Compound & Space group & Case & Theory & Remark & Result \\
\hline
LiAg2SbSe4 & No. 82 & - & HSE06 & - & calculated gap between the highest occupied and lowest unoccupied levels 1.176 eV \\
Y3PSb2 (001) surface & No. 139 & 8.9 Å thin film & r²SCAN+SOC & - & vacuum work function 4.20 eV \\
Sn2GeS2Se4 & No. 12 & isolated sheet, layer number N = 1 & rVV10 & - & electron affinity (EA) 5.72 eV \\
Ag6InSb & P4/mmm & Au substituting for Ag (next to 8 Ag, 2 In and 2 Sb), 1 in 24 & GGA-PBEsol & - & substitution energy E_sub -0.12 eV \\
RhCo (110) surface & No. 141 & 10.2 Å thin film & BLYP & - & magnetic moment 1.03 μB per atom \\
HfNb4N5 (100) surface & No. 87 & 10.5 Å thin film & GGA-PBEsol & - & DOS within ~0.2 eV of EF 0.389 states/eV per atom \\
MgSn2 & No. 189 & - & r²SCAN & - & DOS within ~0.4 eV of EF 0.470 states/eV per atom \\
SbNbSe4 & No. 12 & isolated sheet, layer number N = 1 & r²SCAN+D3(BJ) & - & calculated bandgap 0.00 eV \\
Ti3CoPd2 & No. 123 & - & r²SCAN & doubtful: it relaxed to a cell whose proportions differ from the given one's by over 8% & DOS within ~0.2 eV of EF 0.857 states/eV per atom; degree of spin polarisation around EF 26.89 %; maximum site-projected spin moment 1.458 Bohr magnetons \\
ordered In0.875Ga0.125As & No. 3 & Ge(As) center (site 4 of 4), 1 of 16 replaced & MS0 & doubtful: it includes the strain energy of another functional's geometry & substitution energy E_sub 1.24 eV \\
In2SnBr2I2 & No. 12 & - & HSEsol & - & electron effective mass 0.54 m_e \\
La5Pd2Au & No. 140 & Au(La)⁰ center (14-fold site), 32-atom cell, chemical potentials of the pure elements & GGA-PBEsol & - & defect formation energy -0.82 eV \\
RuCo2Ni2Al5 & Cm & Ag substituting for Co (14-fold site), 1 in 6 & MS-PBEl & - & DOS within ~0.4 eV of EF 0.271 states/eV per atom; degree of spin polarisation around EF 3.23 %; total spin magnetic moment of the cell 5.918 Bohr magnetons; maximum site-projected spin moment 1.113 Bohr magnetons \\
SrInGeH & No. 156 & V(In)⁰ center, 36-atom cell, chemical potentials of the pure elements & vdW-DF3-opt1 & doubtful: it includes the strain energy of another functional's geometry & defect formation energy 2.09 eV \\
TaVAl6 & No. 123 & - & M06-SX & - & DOS within ~0.4 eV of EF 0.089 states/eV per atom \\
BaSi2 & No. 191 & W(Si) center, 1 of 24 replaced & GGA-PBEsol & - & DOS within ~0.4 eV of EF 0.498 states/eV per atom \\